Calculated properties

AlAu<sub>4</sub>Cu<sub>2</sub>Y (R-3m) | r2SCAN | 3p orbital population per Al atom (occupied states) 2.6 | barycentre of the filled part of the Al 3p band referenced to the Fermi energy -4.72 eV
AlIn<sub>2</sub>Zr<sub>6</sub> (P-62m) | r2SCAN | 4d orbital population per Zr atom (occupied states) 3.0 | barycentre of the filled part of the Zr 4d band referenced to the Fermi energy -1.19 eV | 5s orbital population per In atom (occupied states) 1.2 | barycentre of the filled part of the In 5s band referenced to the Fermi energy -5.81 eV | 5p orbital population per In atom (occupied states) 2.5 | barycentre of the filled part of the In 5p band referenced to the Fermi energy -1.92 eV
SnZnPt (Pnma) | r2SCAN | 5p orbital population per Sn atom (occupied states) 2.8 | barycentre of the filled part of the Sn 5p band referenced to the Fermi energy -3.69 eV
PtRhLaCa (Amm2) | r2SCAN | 5d orbital population per La atom (occupied states) 2.2 | barycentre of the filled part of the La 5d band referenced to the Fermi energy -2.15 eV | 4f orbital population per La atom (occupied states) 0.2 | barycentre of the filled part of the La 4f band referenced to the Fermi energy -1.59 eV | 4d orbital population per Rh atom (occupied states) 8.6 | barycentre of the filled part of the Rh 4d band referenced to the Fermi energy -1.72 eV
Ca<sub>4</sub>Ni<sub>3</sub>C<sub>3</sub>N<sub>2</sub> (C2/m) | r2SCAN | 3d orbital population per Ni atom (occupied states) 8.7 | barycentre of the filled part of the Ni 3d band referenced to the Fermi energy -2.53 eV | 2p orbital population per C atom (occupied states) 3.3 | barycentre of the filled part of the C 2p band referenced to the Fermi energy -5.36 eV | 2p orbital population per N atom (occupied states) 4.2 | barycentre of the filled part of the N 2p band referenced to the Fermi energy -6.05 eV
CsCdZnCl5 (C2/c) | r²SCAN+rVV10 | 3p orbital population per Cl atom (occupied states) 5.7 | normalized first moment of the occupied Cl 3p projected density of states about the VBM -1.14 eV
ZnCa<sub>2</sub>Sr (Pnma) | r2SCAN | 3d orbital population per Zn atom (occupied states) 10 | barycentre of the filled part of the Zn 3d band referenced to the Fermi energy -7.24 eV
TiNiY<sub>2</sub>O<sub>6</sub> (R3) | r²SCAN+U | 4d orbital population per Y atom (occupied states) 1.2 | normalized first moment of the occupied Y 4d projected density of states about the VBM -2.98 eV | 3d orbital population per Ni atom (occupied states) 8.2 | normalized first moment of the occupied Ni 3d projected density of states about the VBM -2.37 eV | 3d orbital population per Ti atom (occupied states) 1.9 | normalized first moment of the occupied Ti 3d projected density of states about the VBM -3.28 eV
V2Fe3Al3 (Immm) | r2SCAN | 3d orbital population per V atom (occupied states) 4.0 | barycentre of the filled part of the V 3d band referenced to the Fermi energy -1.88 eV | 3d orbital population per Fe atom (occupied states) 6.9 | barycentre of the filled part of the Fe 3d band referenced to the Fermi energy -2.41 eV | 3p orbital population per Al atom (occupied states) 2.5 | barycentre of the filled part of the Al 3p band referenced to the Fermi energy -3.79 eV
FeAgP<sub>2</sub>O<sub>7</sub> (P2<sub>1</sub>/c) | r²SCAN+U | 4d orbital population per Ag atom (occupied states) 9.9 | normalized first moment of the occupied Ag 4d projected density of states about the VBM -0.87 eV | 3d orbital population per Fe atom (occupied states) 5.6 | normalized first moment of the occupied Fe 3d projected density of states about the VBM -6.42 eV | 3p orbital population per P atom (occupied states) 1.1 | normalized first moment of the occupied P 3p projected density of states about the VBM -6.10 eV
monoclinic Zn<sub>7</sub>Mg<sub>4</sub> | r2SCAN | 3d orbital population per Zn atom (occupied states) 10 | barycentre of the filled part of the Zn 3d band referenced to the Fermi energy -7.96 eV
BiFr<sub>4</sub>Br (C2/c) | r²SCAN+rVV10 | 6s orbital population per Bi atom (occupied states) 1.9 | barycentre of the filled part of the Bi 6s band referenced to the Fermi energy -9.07 eV | 6p orbital population per Bi atom (occupied states) 4.6 | barycentre of the filled part of the Bi 6p band referenced to the Fermi energy -0.34 eV | 4p orbital population per Br atom (occupied states) 5.8 | barycentre of the filled part of the Br 4p band referenced to the Fermi energy -4.04 eV